Sr2AmOsO6 [P21/c, no. 14] by r2SCAN -> main component V_zz of the EFG tensor at Sr -4.62 ×10²¹ V/m², EFG asymmetry parameter η at the Sr site 0.17, abs(C_Q) for Sr 34.0 MHz, highest Sr NQR frequency 5.66 MHz